Simulation summary

Q: What does LAK on r²SCAN geometries give for a Ga atom (neighbours O at 1.82, 1.86 and 1.87 Å; nearest metal Ga at 2.80 Å; 1.78 Å from the defect) at an O vacancy with one H 3.6 Å away (charge 0; as H on metal; the missing O was bonded to 2 Ga and 1 Zn; the metals nearest to the vacant site are Ga at 1.6 Å, Ga at 1.8 Å, Zn at 2.1 Å, Ga at 3.2 Å and Ga at 3.3 Å) in a-GaZnO (Ga:Zn = 2:1) (remark: a learned potential made the glass; this form is never the stable one in HSE06)?
A: The s-projected atomic spin population (PAW sphere) is 0.042 electrons, the p contribution to the atom's net spin in its projector augmented-wave (PAW) sphere is 0.068 electrons and the d-orbital spin population in the atom's PAW sphere is 0.016 electrons.

Q: What does r²SCAN on HSE06 geometries give for a beryllium dopant on a gallium site in α-gallium mononitride (charge 0, spin 1/2, about C3v symmetry, nucleus: Ga with 4 N at 1.95 Å, 2.98 Å from the atom with the most spin) (remark: the isotropic part lacks core polarization; in a test radical the isotropic part was over 25% off the all-electron value)?
A: The gallium-69 contact hyperfine constant is -7.35 MHz and the anisotropic part (A∥ − a_iso)/2 of the ⁶⁹Ga hyperfine interaction is 0.27 MHz.

Q: What does rev-vdW-DF2 with spin-orbit coupling give for 2L WSSe (SeWS–SWSe, AbA BcB stacking) (+2% equibiaxial strain, bottom-up stacking notation, uppercase anions) (remark: not checked against measurements)?
A: The VBM at Γ relative to the vacuum level above is -4.685 eV, the share of the VBM partial charge density in layer 1 from the bottom is 46 %, the share of the VBM partial charge density in layer 2 from the bottom is 54 %, the K-point conduction-band minimum (CBM) measured from the upper-surface vacuum level is -3.983 eV, the wavefunction weight on layer 1 from the bottom at the conduction band edge Ec is 99 % and the wavefunction weight on layer 2 from the bottom at the conduction band edge Ec is 1 %.

Q: What does HSE give for a technetium dopant on a zirconium site in m-zirconium oxide (charge +1, spin 1, about C1 symmetry, nucleus: O with 1 Tc at 2.00 Å and 2 Zr at 2.10 to 2.11 Å, 2.0 Å from the atom with the most spin)?
A: The l = 1 component of the spin population in the atom's PAW sphere is 0.015 electrons.

Q: What does PBE0-D3(BJ)/SMD//B3LYP-D4 give for Si–O bond scission in Si(OSiH3)F2-OSiH3, a molecular model of SiO2, via acidic hydrolysis with H3O⁺ in water (without additional explicit water molecules, etchant 1 mol L⁻¹, associative route) (remark: this method missed its lab check; the change with temperature is unreliable; with so few waters the barrier may be far off)?
A: The base-10 logarithm of the per-bond Eyring rate in s⁻¹ at 80 °C and an etchant concentration of 1 mol L⁻¹ is -3.8 and the base-10 logarithm of the per-bond Eyring rate in s⁻¹ at 160 °C and an etchant concentration of 1 mol L⁻¹ is -1.9.

Task: estimate the PW6B95-D3(BJ)//ωB97X-D3(BJ) result for the reactant complex of the gas-phase abstraction WOF4 + GeH3 → WOF3 + GeH3F (doublet) (remark: not checked against measurements; strong spin-orbit coupling is left out).
Answer: ΔH(298 K) relative to separated reactants -22.8 kJ/mol

Task: estimate the r²SCAN result for the IrAl(110)/O-terminated α-quartz SiO2(0001) coincidence interface with Cu substituted on Al sites (substitutional at the Al site under greatest compression, 1.27 nm² per solute, 10:6 supercell matching, rotation 0°, in-plane strain in SiO2 of 1.4% and -0.6%) (remark: not checked against measurements; an idealized interface, with no sites tried inside the SiO2; the partner has distorted; the host has moments that may be an artifact).
Answer: segregation energy relative to a substitutional site in bulk IrAl (negative = favorable segregation) 2.82 eV

Q: What does r²SCAN give for the 12 O atoms (those within 4 Å of the defect) at an O vacancy (charge 0; the missing O was bonded to 2 In and 2 Ga; nearest metals In at 1.7 Å, Ga at 1.7 Å, In at 2.1 Å, Ga at 2.9 Å and Ga at 3.6 Å) in amorphous In-Ga oxide (In:Ga = 2:1) (remark: not checked against measurements; a learned potential made the glass; includes a lasting rearrangement of the glass)?
A: The mean O 1s binding energy shift in the initial-state approximation, relative to the same atoms without the defect is -0.11 eV.

Task: estimate the RPBE on rescaled r²SCAN geometries result for a freestanding 1.69-nm-thick (111)-oriented thin film of hafnium(III) nitride [Fm-3m, #225] (13 atomic planes thick, hafnium outermost on each side) (remark: this method missed its lab check on elements' work functions).
Answer: electron work function 4.34 eV

Q: What does r²SCAN+rVV10 give for a single Ti adatom on monolayer h-BN under 1.5% of biaxial tension (remark: this method missed its lab check on barriers)?
A: The lowest hopping diffusion barrier is 0.215 eV.

Q: What does GGA-PBEsol give for diffusion of Sb along the coincidence interface between Rh(111) and Ti-terminated TiN(111) (surface cell ratio 16:13, misorientation 13.9°, ε1 = -0.4% and ε2 = -0.4% in TiN) (remark: the same calculation in r2SCAN missed its lab check; an idealized interface)?
A: The E_seg relative to the most stable bulk Rh site (negative = bound) is -0.24 eV.

Q: What does DD-PBE0 on r²SCAN geometries give for an extra Rh atom in amorphous Si2N2O (Fermi level at mid-gap) (remark: not checked against measurements; a learned potential made the glass; no lower charge was tried; the guest binds to a flaw of the glass in some cells)?
A: The q of the most stable charge state is 0.00 e.

Q: What does rev-vdW-DF2 give for Rh(100) with adsorbed CHCHCCHCHCHO?
A: The closest C(ads)–Rh(surf) contact is 2.02 angstrom, the closest H(ads)–Rh(surf) contact is 1.84 angstrom, the closest O(ads)–Rh(surf) contact is 2.14 angstrom, the maximum C–C bond distance in the adsorbate is 1.45 angstrom, the internal C-H bond length of the adsorbate is 1.17 angstrom and the internal C-O bond length of the adsorbate is 1.34 angstrom.

Q: What does r²SCAN+rVV10 give for a perovskite cell of 8 CaTiO3 units with co-substitution of 1 Ca by Sr and 1 Ti by Zr (one special quasirandom structure, stress-free, space group P1) (remark: not checked against measurements)?
A: The normalised weight w_O at the valence band edge is 0.95 and the relative contribution of Ti orbitals to the CB edge is 0.94.

Q: What does HSE give for an aluminum–hydrogen defect pair (Al_{C}–H_{i}) in diamond (carbon) (spin magnetic moments of 1 and 0 μB in charge states -1 and -2, respectively) (remark: the pair isn't bound at some charges)?
A: The configuration coordinate displacement ΔQ for the -1/-2 transition is 0.54 amu^½ Å and the largest atomic displacement between the -1 and -2 charge states is 0.16 angstrom.

Task: estimate the r²SCAN result for an O atom (bonded to 1 In, 1 Ga and 1 Zn; 3.79 Å from the defect) at an O vacancy with one H 2.8 Å away (charge -1; as H on metal; the missing O was bonded to 3 In; the metals nearest to the vacant site are In at 1.6 Å, In at 1.8 Å, In at 2.3 Å, In at 3.2 Å and Ga at 3.6 Å) in amorphous In-Ga-Zn-O (In:Ga:Zn = 3:1:1) (remark: such values missed their lab check; a learned potential made the glass; it may ionize in a larger cell; metals trap two of the electrons, and in HSE06 such forms are almost never as stable as charge +1).
Answer: ¹⁷O C_Q 4.21 MHz and electric field gradient asymmetry parameter 0.66